At the HSE level, a (001) film of CoCr2Te4 (about 12 Å thick (on the ordered crystal's own axes)) shows a work function Φ of 4.86 eV. According to r²SCAN, Na substituting for Ca in CaFe2Ni3 [P6/mmm] (1 in 6) has an a of 5.059 angstrom, a cell parameter along the c axis of 3.818 angstrom, an average distance from the impurity site to the 18 nearest atoms of 3.079 angstrom and a volumetric strain based on volume per atom of -0.529 %. According to LDA, a film, in (110) orientation, of Co2Pt2NiAl (approx. thickness 8 Å, Cu instead of the outermost Al) has a net magnetic moment μ of 0.65 Bohr magnetons per atom. According to LDA, a freestanding sheet of Zr2TiS3Se3 [Cm] (1 ML) (remark: doubtful: it includes the strain energy of another functional's geometry) has a formation enthalpy of -1.41 eV/atom.